Simulation summary

YMn6Ge6 (space group P6/mmm)
functional: DFT (PBE)
heat of formation: -0.31 eV/atom

BiLi2AsF12 (space group P-1)
functional: SevenNet-l3i5 (machine-learned potential)
heat of formation: -2.31 eV/atom

SnGeSi4O12 (space group C2)
functional: LAK
remark: doubtful: it includes the strain energy of another functional's geometry
heat of formation: -2.61 eV/atom

AuGaGeSe4 (space group I-4)
functional: DFT (LDA)
remark: doubtful: it includes the strain energy of another functional's geometry
heat of formation: -0.26 eV/atom

Zn5SSe3Te (space group Imm2)
functional: DFT (LDA)
remark: doubtful: it includes the strain energy of another functional's geometry
heat of formation: -0.62 eV/atom

In5P3Sb2 (space group I-4m2)
functional: DFT (PBEsol)
heat of formation: -0.11 eV/atom

Mn3CrAgO8 (space group C2/m)
functional: DFT (PBE)
remark: doubtful: it includes the strain energy of another functional's geometry
heat of formation: -1.58 eV/atom

SnRuSr2O6 (space group I4/m)
functional: DFT (PBEsol)
heat of formation: -2.07 eV/atom

Y3ScO6 (space group R-3)
functional: DFT (PBEsol)
heat of formation: -3.70 eV/atom

delta-V2LiO5
functional: DFT (LDA)
heat of formation: -2.65 eV/atom

Fe2Ba3O6 (space group I4/mmm)
functional: DFT (LDA)
heat of formation: -2.36 eV/atom

Ti2TaZrSi4 (space group Pmm2)
functional: DFT (LDA)
remark: doubtful: it includes the strain energy of another functional's geometry
heat of formation: -0.52 eV/atom

Zn2CdMg3O6 (space group Cm)
functional: DFT (PBE)
heat of formation: -1.96 eV/atom

Sn4Mn6ZrGe2 (space group P6/mmm)
functional: DFT (PBE)
heat of formation: -0.12 eV/atom

PbSnI4 (space group C2/m)
functional: DFT (LDA)
remark: doubtful: it includes the strain energy of another functional's geometry
heat of formation: -0.88 eV/atom

B2NP (space group P3m1)
functional: PBE+D3(BJ)
heat of formation: -0.02 eV/atom

Sn3NbSe8 (space group P-6m2)
functional: DFT (LDA)
remark: doubtful: it includes the strain energy of another functional's geometry
heat of formation: -0.29 eV/atom

Ti2CaBaO6 (space group R3m)
functional: MACE-MPA-0 (machine-learned potential)
heat of formation: -3.22 eV/atom

InScY6N8 (space group C2/m)
functional: RPBE
remark: doubtful: it includes the strain energy of another functional's geometry
heat of formation: -1.29 eV/atom

BaCaHf2O6 (space group I4mm)
functional: DFT (r2SCAN)
heat of formation: -3.58 eV/atom

calcium titanate (CaTiO3) (space group R3m)
functional: DFT (PBEsol)
heat of formation: -3.19 eV/atom
observed: CaTiO3 (Pnma): formation enthalpy = -1660.6 kJ/mol (298 K)

Ga4As3Sb (space group Cm)
functional: DFT (PBE)
heat of formation: -0.30 eV/atom

AlGaLi2Ge2 (space group F-43m)
functional: PBE+D3
remark: doubtful: it includes the strain energy of another functional's geometry
heat of formation: -0.32 eV/atom

Zr2HfS6 (space group Immm)
functional: MACE-MPA-0 (machine-learned potential)
heat of formation: -1.28 eV/atom